Computed values

Within r2SCAN, ordered Zr0.5Ti0.5GeSi (C2) ((001) plane strained biaxially by +3%) is found to have a lattice constant a of 5.205 Å, a unit cell dimension b of 8.925 Å, a lattice parameter c of 5.095 Å, a volumetric mass density of 5.547 g/cm3, a mean nearest-neighbor separation of 2.644 Å and a shortest Si–neighbor distance in the first coordination shell of 2.632 Å.
Pt3Fe (Cmmm) (+1.5% biaxial strain in the (001) plane) was studied in PBEsol, where its lattice constant a equals 5.514 Å, its unit cell dimension b equals 7.822 Å, its lattice parameter c equals 2.711 Å, its volumetric mass density equals 18.21 g/cm3, its mean nearest-neighbor separation equals 2.711 Å and its shortest Fe–neighbor distance in the first coordination shell equals 2.711 Å. Measurements on unstrained Pt3Fe (isoferroplatinum, Pm-3m) find a density of 18.42 g/cm³ (calculated from X-ray cell).
ordered InSb0.75As0.25 (P-43m) was studied in PBE, where its lattice constant a equals 6.524 Å, its volumetric mass density equals 5.378 g/cm3 and its mean nearest-neighbor separation equals 2.778 Å.
Within PBE, ordered Ge0.5Si0.5O2 (P2_1/c) (uniaxial [100] strain of +1%) is found to have a lattice constant a of 5.208 Å, a unit cell dimension b of 4.338 Å, a lattice parameter c of 5.169 Å, a volumetric mass density of 5.159 g/cm3, a mean nearest-neighbor separation of 1.795 Å and a shortest O–neighbor distance in the first coordination shell of 1.772 Å.
Within PBE, ordered Ba0.5Ca0.5HfO3 (P4/mmm) (at 6 GPa) is found to have a lattice constant a of 5.817 Å, a lattice parameter c of 4.108 Å, a volumetric mass density of 7.529 g/cm3, a mean nearest-neighbor separation of 2.223 Å, a shortest O–neighbor distance in the first coordination shell of 2.054 Å and a first-shell O bond distance (max.) of 2.057 Å.
Hf2CoNiSi2 (R3m) (uniaxial [0001] strain of +1%) was studied in PBEsol, where its lattice constant a equals 4.038 Å, its lattice parameter c equals 20.00 Å, its volumetric mass density equals 9.363 g/cm3, its mean nearest-neighbor separation equals 2.477 Å, its shortest Ni–neighbor distance in the first coordination shell equals 2.480 Å and its first-shell Ni bond distance (max.) equals 2.507 Å.
Within PBE+D3(BJ), ordered W0.75Mo0.25Se2 (Imm2) ((010) plane strained biaxially by +0.8%) is found to have a lattice constant a of 3.307 Å, a unit cell dimension b of 25.46 Å, a lattice parameter c of 5.728 Å, a volumetric mass density of 8.810 g/cm3, a mean nearest-neighbor separation of 2.538 Å and a shortest W–neighbor distance in the first coordination shell of 2.534 Å.
Within PBE, ordered LuIn1.5Ga1.5 (Pmm2) is found to have a lattice constant a of 4.386 Å, a unit cell dimension b of 6.236 Å, a lattice parameter c of 6.328 Å, a volumetric mass density of 8.669 g/cm3 and a mean nearest-neighbor separation of 3.027 Å.
Within PBE, CuGaS2 (Pmn2_1) is found to have a lattice constant a of 3.827 Å, a unit cell dimension b of 7.578 Å, a lattice parameter c of 5.361 Å, a volumetric mass density of 4.217 g/cm3 and a mean nearest-neighbor separation of 2.275 Å. Experimentally, CuGaS2 (gallite, I-42d) has a density of 4.35 g/cm³ (calculated from X-ray cell).
K2SeBr6 (Fm-3m) (uniaxial [111] strain of +2%) was studied in r2SCAN, where its lattice constant a equals 10.53 Å, its volumetric mass density equals 3.621 g/cm3, its mean nearest-neighbor separation equals 2.828 Å, its shortest Br–neighbor distance in the first coordination shell equals 2.580 Å, its first-shell Br bond distance (max.) equals 2.580 Å and its mean ε_trans equals -0.447 %. Experiment gives unstrained K2SeBr6 (K2PtCl6 type, Fm-3m) a = 10.36 Å.
NbWMo2S8 (P3m1) ((0001) plane strained biaxially by +0.75%) was studied in PBE+D3(BJ), where its lattice constant a equals 3.210 Å, its lattice parameter c equals 23.97 Å, its volumetric mass density equals 5.629 g/cm3, its mean nearest-neighbor separation equals 2.422 Å, its shortest S–neighbor distance in the first coordination shell equals 2.412 Å and its first-shell S bond distance (max.) equals 2.447 Å.
Within rVV10, VMoCl6 (P-31m) is found to have a lattice constant a of 6.106 Å, a lattice parameter c of 5.841 Å, a volumetric mass density of 3.166 g/cm3, a mean nearest-neighbor separation of 2.409 Å, a shortest V–neighbor distance in the first coordination shell of 2.405 Å and a first-shell V bond distance (max.) of 2.405 Å.
Within PBE+D3(BJ), SnO (Pmn2_1) (uniaxial [001] strain of -2%) is found to have a lattice constant a of 3.357 Å, a unit cell dimension b of 5.751 Å, a volumetric mass density of 6.044 g/cm3, a mean nearest-neighbor separation of 2.151 Å, a shortest O–neighbor distance in the first coordination shell of 2.151 Å and a first-shell O bond distance (max.) of 2.167 Å. Experimentally, unstrained SnO (tetragonal, PbO (red) type, P4/nmm) has a density of 6.25 g/cm³.
Within PBEsol, BaSrTi2O6 (Fm-3m) (-4.5% uniaxial strain along [111]) is found to have a lattice constant a of 7.828 Å, a volumetric mass density of 5.782 g/cm3, a mean nearest-neighbor separation of 2.109 Å, a shortest Sr–neighbor distance in the first coordination shell of 2.715 Å, a first-shell Sr bond distance (max.) of 2.819 Å and a mean ε_trans of 1.117 %.
MoCrO4 (Cmm2) (+2% uniaxial strain along [100]) was studied in PBE, where its lattice constant a equals 6.679 Å, its unit cell dimension b equals 6.754 Å, its lattice parameter c equals 2.837 Å, its volumetric mass density equals 5.500 g/cm3, its mean nearest-neighbor separation equals 1.957 Å and its shortest O–neighbor distance in the first coordination shell equals 1.954 Å.
WVS4 (P-6m2) ((0001) plane strained biaxially by -3%) was studied in PBE+D3(BJ), where its lattice constant a equals 3.052 Å, its lattice parameter c equals 11.96 Å, its volumetric mass density equals 6.244 g/cm3, its mean nearest-neighbor separation equals 2.353 Å, its shortest V–neighbor distance in the first coordination shell equals 2.318 Å and its first-shell V bond distance (max.) equals 2.318 Å.
SrAl2ZrO6 (R32) was studied in PBE, where its lattice constant a equals 5.300 Å, its lattice parameter c equals 12.90 Å, its volumetric mass density equals 5.219 g/cm3, its mean nearest-neighbor separation equals 1.972 Å, its shortest Zr–neighbor distance in the first coordination shell equals 2.072 Å and its first-shell Zr bond distance (max.) equals 2.072 Å.
Within r2SCAN, In3Cu5O4 (C2) ((001) plane strained biaxially by -1%) is found to have a lattice constant a of 6.069 Å, a unit cell dimension b of 7.276 Å, a lattice parameter c of 9.063 Å, a volumetric mass density of 6.066 g/cm3, a mean nearest-neighbor separation of 1.949 Å and a shortest O–neighbor distance in the first coordination shell of 1.810 Å.
BiCr3F12 (Im-3m) was studied in PBE+U, where its lattice constant a equals 8.144 Å.
Within PBE, Nd5Co2As (I4/mcm) is found to have a lattice constant a of 7.799 Å and a lattice parameter c of 13.15 Å.
Within PBEsol, a sheet of V2CO2 is found to have a lattice constant a of 3.066 Å, a mean nearest-neighbor separation of 1.810 Å and an out-of-plane distance between the outermost atoms of 4.185 Å.
Within PBEsol, LiLaW2O8 (I-4) is found to have a lattice constant a of 5.297 Å, a lattice parameter c of 11.26 Å, a volumetric mass density of 6.745 g/cm3 and a mean nearest-neighbor separation of 1.907 Å.
Within PBEsol, SnSi2O6 (C222) is found to have a lattice constant a of 5.217 Å, a unit cell dimension b of 9.554 Å, a lattice parameter c of 5.874 Å, a volumetric mass density of 3.073 g/cm3, a mean nearest-neighbor separation of 1.654 Å and a shortest Si–neighbor distance in the first coordination shell of 1.616 Å.
Within PBE+U, Mn2Ga2O5 (Ima2) is found to have a lattice constant a of 14.00 Å, a unit cell dimension b of 5.421 Å and a lattice parameter c of 5.404 Å.